Calculated properties

Formula & Space group & Functional & Remark & Energy of mixing from LuSeF and LaSeF in the Cmcm structure [meV/atom] \\
\hline
LaLuSe$_2$F$_2$ & Amm2 & rev-vdW-DF2 & doubtful: it includes the strain energy of another functional's geometry & 37.68 \\